Calculated properties

formula; case; method; remark; slab deformation energy [eV]; distortion energy of the adsorbate, E_dist,ads [eV]; interaction energy between the deformed adsorbate and the deformed surface [eV]; E_c^nl contribution to E_ads [eV]
hexafluoroacetylacetone (enol) adsorbed on α-cristobalite SiO2(101) with 2.4 OSiMe3 and 2.4 OH per nm²; coverage 0.61 per nm², intact; r2SCAN+rVV10; "distant slab atoms move, so it may depend on the cell's size; one of several forms of this termination; at best metastable, as a reacted form is lower in r2SCAN+rVV10"; 0.10; 0.09; -0.87; -0.50